Within r2SCAN+U, the (100) facet of Cu<sub>3</sub>Sn<sub>2</sub>Ta<sub>2</sub>O<sub>12</sub> (No. 201) (remark: may be polar) is found to have a surface energy of 1.5 J/m².